gaseous AlH(NH2)⁺, singlet, cation of: amidohydridoaluminium | ωB97X-D3(BJ) | zero-point vibrational energy (ZPVE) 0.858 eV | lowest normal-mode frequency (harmonic) 387 cm-1 | harmonic wavenumber of the highest-frequency mode 3649 cm-1
gaseous Mo(CO)(PH3)⁺, sextet, cation of: carbonyl(phosphine)molybdenum | ωB97X-D3(BJ) | zero-point vibrational energy (ZPVE) 0.936 eV | lowest normal-mode frequency (harmonic) 41 cm-1 | harmonic wavenumber of the highest-frequency mode 2539 cm-1
gaseous AlH(OSiMe3)⁻, singlet, anion of: hydrido(trimethylsiloxo)aluminium | ωB97X-D3(BJ) | zero-point vibrational energy (ZPVE) 3.278 eV
gaseous FeI(CO)3, name: tricarbonyliodoiron | ωB97X-D3(BJ) (remark: a ground state's spin is unsure) | zero-point vibrational energy (ZPVE) 0.709 eV | lowest normal-mode frequency (harmonic) 37 cm-1 | harmonic wavenumber of the highest-frequency mode 2229 cm-1
gaseous W(CO)(NH3)⁺, sextet, cation of: ammine(carbonyl)tungsten | ωB97X-D3(BJ) | zero-point vibrational energy (ZPVE) 1.263 eV | lowest normal-mode frequency (harmonic) 75 cm-1 | harmonic wavenumber of the highest-frequency mode 3542 cm-1
gaseous Hf(OMe)4(NCMe), name: (acetonitrile)tetramethoxohafnium | ωB97X-D3(BJ) | zero-point vibrational energy (ZPVE) 5.786 eV
gaseous CoI(CO)3⁺, doublet, cation of: tricarbonyliodocobalt | ωB97X-D3(BJ) (remark: a ground state's spin is unsure) | zero-point vibrational energy (ZPVE) 0.702 eV | lowest normal-mode frequency (harmonic) 47 cm-1 | harmonic wavenumber of the highest-frequency mode 2324 cm-1
gaseous SnClBr2⁺, singlet, cation of: dibromochlorotin | ωB97X-D3(BJ) | zero-point vibrational energy (ZPVE) 0.084 eV
gaseous ZnEt(NMe2)⁻, doublet, anion of: (dimethylamido)(ethyl)zinc | ωB97X-D3(BJ) (remark: the ion is at best metastable) | zero-point vibrational energy (ZPVE) 3.907 eV
gaseous Mo(EtCp)(CO)2, name: dicarbonyl(ethylcyclopentadienyl)molybdenum | ωB97X-D3(BJ) | zero-point vibrational energy (ZPVE) 4.316 eV
gaseous Ba(OH)⁺, singlet, cation of: hydroxobarium | ωB97X-D3(BJ) | zero-point vibrational energy (ZPVE) 0.339 eV
gaseous SbCl4⁺, singlet, cation of: antimony tetrachloride | ωB97X-D3(BJ) | zero-point vibrational energy (ZPVE) 0.153 eV | lowest normal-mode frequency (harmonic) 110 cm-1 | harmonic wavenumber of the highest-frequency mode 471 cm-1
gaseous phenol | ωB97X-D3(BJ) | zero-point vibrational energy (ZPVE) 2.881 eV
gaseous GeHEt3⁺, doublet, cation of: triethylgermane | ωB97X-D3(BJ) | zero-point vibrational energy (ZPVE) 5.521 eV
gaseous ZrCp(NH2)2⁺, singlet, cation of: diamido(cyclopentadienyl)zirconium | ωB97X-D3(BJ) | zero-point vibrational energy (ZPVE) 3.682 eV
gaseous ZnEt(NiPr2)⁻, doublet, anion of: (diisopropylamido)(ethyl)zinc | ωB97X-D3(BJ) (remark: the ion is at best metastable) | zero-point vibrational energy (ZPVE) 7.001 eV
gaseous Ru(chd)(CO)3, name: tricarbonyl(1,3-cyclohexadiene)ruthenium | ωB97X-D3(BJ) | zero-point vibrational energy (ZPVE) 4.149 eV
gaseous n-Si4H10⁺, doublet, cation of: tetrasilane | ωB97X-D3(BJ) | zero-point vibrational energy (ZPVE) 2.288 eV
gaseous Y(MeCp), name: (methylcyclopentadienyl)yttrium | ωB97X-D3(BJ) (remark: a ground state's spin is unsure) | zero-point vibrational energy (ZPVE) 3.055 eV
gaseous LaHCl2⁻, doublet, anion of: dichlorohydridolanthanum | ωB97X-D3(BJ) | zero-point vibrational energy (ZPVE) 0.147 eV
gaseous SnMe2(SiH3)⁺, singlet, cation of: dimethyl(silyl)tin | ωB97X-D3(BJ) | zero-point vibrational energy (ZPVE) 2.641 eV
gaseous AsH2(NHtBu)⁺, doublet, cation of: (tert-butylamino)arsine | ωB97X-D3(BJ) (remark: the ion is at best metastable) | zero-point vibrational energy (ZPVE) 4.217 eV
gaseous WCp(CO)2(NO), name: dicarbonyl(cyclopentadienyl)(nitrosyl)tungsten | ωB97X-D3(BJ) | zero-point vibrational energy (ZPVE) 3.013 eV
gaseous IrMe⁺, quartet, cation of: methyliridium | ωB97X-D3(BJ) | zero-point vibrational energy (ZPVE) 0.942 eV | lowest normal-mode frequency (harmonic) 572 cm-1 | harmonic wavenumber of the highest-frequency mode 3132 cm-1
gaseous AsOCl2⁺, singlet, cation of: dichlorooxoarsenic | ωB97X-D3(BJ) | zero-point vibrational energy (ZPVE) 0.171 eV
gaseous MoCl2I⁺, triplet, cation of: dichloroiodomolybdenum | ωB97X-D3(BJ) | zero-point vibrational energy (ZPVE) 0.092 eV
gaseous Hf(OEt), name: ethoxohafnium | ωB97X-D3(BJ) | zero-point vibrational energy (ZPVE) 1.910 eV
gaseous NbCl4(SMe)⁻, doublet, anion of: tetrachloro(methanethiolato)niobium | ωB97X-D3(BJ) | zero-point vibrational energy (ZPVE) 1.209 eV
gaseous Mo(C2H4)(CO)3⁻, doublet, anion of: tricarbonyl(ethylene)molybdenum | ωB97X-D3(BJ) | zero-point vibrational energy (ZPVE) 2.066 eV
gaseous SiCl2(py)⁻, doublet, anion of: dichloro(pyridine)silicon | ωB97X-D3(BJ) | zero-point vibrational energy (ZPVE) 2.491 eV
gaseous AlCl3(py), name: trichloro(pyridine)aluminium | ωB97X-D3(BJ) | zero-point vibrational energy (ZPVE) 2.654 eV
gaseous GaCl2(OPh)⁻, doublet, anion of: dichloro(phenoxo)gallium | ωB97X-D3(BJ) | zero-point vibrational energy (ZPVE) 2.632 eV